When the reaction O-H* + BCl3 + NH3 → O-BCl2* + NH3·HCl (first ligand exchange) on (101) face of α-cristobalite (SiO2) bearing 4.9 single silanols (≡Si–OH) per square nanometre (1.63 nm² cell) is calculated with r2SCAN+rVV10, the zero-point correction to the co-adsorption energy of both molecules before reaction is 0.14 eV.